Calculations on α-molybdenum(IV) telluride (biaxially strained by -0.75% in the (11$\bar{2}$0) plane) with HISS (remark: doubtful) yield a m$_{e}$* of 0.46 m_e.
With r²SCAN, we obtain for monoclinic ordered In$_{0.25}$Al$_{0.75}$P$_{0.5}$Sb$_{0.25}$As$_{0.25}$ (Cm, #8) a m$_{e}$* of 0.17 m_e.
Calculations on monoclinic C$_{5}$H$_{5}$FAtN (P2$_{1}$/m, #11) with r2SCAN+D3(BJ) (remark: doubtful) yield a m$_{e}$* of 2.06 m_e.
With HSE, we obtain for tetragonal ScAu$_{2}$AsSe$_{4}$ (I$\bar{4}$, #82) a m$_{e}$* of 0.41 m_e.
With r2SCAN+D3(BJ), we obtain for monoclinic WSSe (Pm, #6) a m$_{e}$* of 0.49 m_e.
With MS2, we obtain for tetragonal CaB$_{2}$Te$_{4}$ (I4/m, #87) a m$_{e}$* of 0.47 m_e.
With HSE, we obtain for orthorhombic AgRb$_{3}$H$_{4}$ (Imm2, #44) a m$_{e}$* of 0.78 m_e.
Calculations on triclinic C$_{6}$H$_{2}$B$_{2}$Br$_{2}$Se$_{4}$ (P$\bar{1}$, #2) (constrained to the C$_{6}$H$_{2}$B$_{2}$Cl$_{2}$Se$_{4}$ lattice) with HSE06+D3(BJ) (remark: doubtful) yield a m$_{e}$* of 1.46 m_e.